First-principles data

Compound  Space group  Method  Remark  Enthalpy of mixing ΔH_mix from the P-43m end members In3GaP4 and Al3GaP4 [meV atom⁻¹]
Al2InGaP4  P-42m  rSCAN  doubtful: it includes the strain energy of another functional's geometry  9.217